First-principles data

Within ωB97X-D3(BJ), the transition state of the gas-phase ligand exchange Ir(Me-amd)(CO)2 + Si2H6 → IrH(CO)2 + CH3NC(CH3)N(CH3)SiH2SiH3 (singlet path, step 1 of 2; Me-amd: N,N'-dimethylacetamidinate) is found to have a silicon–nitrogen distance for the bond that the reaction forms of 3.02 Å and a Mayer bond order (MBO) of the Si–N bond created during the reaction of 0.00.